Calculated properties

Formula, Space group, System, Functional, Remark, Result
β-Si3N4(0001) termination carrying 6.0 NH2 + 6.0 NH per nm², -, "Cl atom (in Cl4H3N2Si2; bonded to Si; one of 4 alike) of the adsorbed product of the step N-Si(SiCl3)Cl2* + N2H4 → N-Si(SiCl3)Cl(NHNH2)* + HCl (earlier: Si2Cl6 binds at N-H and loses Cl as HCl; SiCl3 = trichlorosilyl), areal coverage of 0.67 per square nanometer", r²SCAN+rVV10, the product may have lower forms, r(Cl-Si) 2.06 Å; z − z(top heavy atom of the adsorbate-free surface) 5.0 Å
borosilicate glass with four B to 15 Si (modelled as Si30B8O72), -, "reaction B-O + H2 → B-H + H-O of one molecule with one B-O bond, at one 1.37 Å bond picked for a low transition state, with the attacked B bonded to 3 O, and the leaving O to 1 B and 1 Si at an angle of 125° to the bond", r²SCAN+rVV10, the glass is a bond-switching model; the attacked bond doesn't fully break, "zero-point energy (ZPE) contribution to the transition state energy, referenced to the isolated molecule and the empty glass 0.13 eV; ZPE correction to ΔE_rxn (relative to the separated gas molecule and glass) 0.27 eV"
a 4-atom Fe cluster on bare AlN(10-10), -, lowest flat-lying form, r²SCAN+rVV10, the flat form isn't level, "d_min(Fe-Fe) in the cluster 2.26 Å; min. distance to a surface nitrogen atom 1.87 Å; Q_Bader of the cluster 0.61 e; m_s of the cluster (Hirshfeld, net) 13.0 Bohr magnetons; binding energy of the cluster to the surface, relative to the free cluster in the same frozen geometry (positive if bound) 8.09 eV"
beta-gallium sesquioxide, C2/m, "calcium–chlorine defect pair (Ca(Ga)–Cl(O)), lowest-energy configuration for each charge state", HSEsol, the supercell may bias an open shell's anisotropy; not checked against measurements, "lowest eigenvalue of the elastic dipole tensor in charge state +1, with the Fermi level at the VBM (positive for lattice expansion) 21.7 eV; intermediate principal value of the elastic dipole tensor (positive = expansive) for charge state +1, Fermi level at the VBM 27.4 eV; maximum eigenvalue of the elastic dipole tensor P_ij for q = +1 and E_F = E_VBM (positive = expansive) 32.2 eV"
Si_Ge in a puckered GeSe single layer without substrate, -, -, r²SCAN+rVV10, not checked against measurements, formation energy when neutral (from diamond-structure Si and diamond-structure Ge) 0.49 eV
alpha-quartz silicon(IV) oxide, P3221, "aluminum–sulfur defect pair (Al(Si)–S(O)), charge 0, spin 1/2, about C1 symmetry, nucleus: O with 2 Si at 1.59 to 1.62 Å, 3.02 Å from the atom with the most spin", r²SCAN on HSE06 geometries, in a test radical the isotropic part was over 25% off the all-electron value, "¹⁷O hyperfine coupling (A_xx + A_yy + A_zz)/3 -4.07 MHz; axial component of the ¹⁷O hyperfine tensor, (A∥ − A_iso)/2 -5.67 MHz"
bare (110)-oriented copper surface, -, "ordered monolayer of the phosphonic acid C12H27O3P (R-PO(OH)2 → RPO3H* + ½ H2, R = dodecyl), molecular coverage 3.19 nm⁻², 2 per periodic cell", rev-vdW-DF2, not checked against measurements, φ (uncoated substrate) 4.73 eV
"amorphous mixed oxide of indium, gallium and zinc in the atomic proportions 2:3:1", -, "Ga atom (neighbours O at 1.84, 1.84 and 1.86 Å; H at 1.67 Å; nearest metal Ga at 3.01 Å; 1.67 Å from the defect) at interstitial H (charge -1; as H on metal; nearest metals Ga at 1.7 Å, Zn at 1.7 Å, Ga at 2.5 Å, In at 3.5 Å and In at 3.6 Å)", r²SCAN, such values missed their lab check; a learned potential made the glass; usually not the lowest form at this charge; includes a lasting rearrangement of the glass, ⁷¹Ga NMR quadrupolar coupling parameter C_Q -21.4 MHz; electric field gradient asymmetry parameter 0.72
otherwise uncovered (110) surface of AlAs, -, "reaction C2H5* + H* → C2H6(g) (recombinative desorption) at two bonded surface atoms (Al-C2H5 and As-H), cell cross-section 1.36 nm² parallel to the surface", r²SCAN+rVV10, not checked against measurements, "reaction energy with products at infinite separation 0.02 eV; reaction energy ΔE before by-product desorption, products adsorbed -0.29 eV; energy of desorption of the gaseous product 0.31 eV"
surface reaction SiH2I2(ads) → SiH2I(ads) + I(ads) on Co/Si-terminated CoSi(100) initially covered with 8.5 Cl adatoms per nm², -, 1.17 nm² of surface per periodic cell, rev-vdW-DF2, "the saddle has no imaginary mode on a rigid slab; the surface itself rearranges; the layer rearranges into a higher form than its reference, and a lower one may exist; the barrier may be too low, as DFT didn't follow the whole path", "stretched I-Si bond length in the TS geometry (bond breaking) 3.31 Å; q_ads(TS), net Bader charge 0.18 e; ZPE(TS) − ZPE(reactant state) 0.01 eV"
perovskite SrTiO3 with 6 Sr replaced by Pb in a supercell of 8 formula units, -, "single quasirandom supercell, lattice fixed at its zero-stress parameters, P4mm phase, a ≤ b ≤ c in pseudocubic notation, single-domain state at 0 K", LDA, "the same calculation in r2SCAN+rVV10 missed its lab check; the cell is polar, so this may be a frozen ferroelectric's response; omits the quantum motion that keeps real SrTiO3 non-polar", effective dielectric constant along the b axis over a ±1 MV/cm field range 233; electric-field-induced polarisation in the b direction under 1 MV/cm 20.51 μC/cm2; stored energy density at 1 MV/cm along the b axis 9.46 J/cm³
O vacancy with added N near the interface of La-doped HfO2/SiO2 on Si(001), -, "interface 2, first SiO2/HfO2 contact, 0.2 Å inside a-HfO2", HSE06, one site in one model, "integrated spin density in charge state -1 0.00 Bohr magnetons; d(N–Si), shortest bond of the N atom, q = -1 1.642 Å; IAO charge on the nitrogen atom (q = -1) -0.94 e"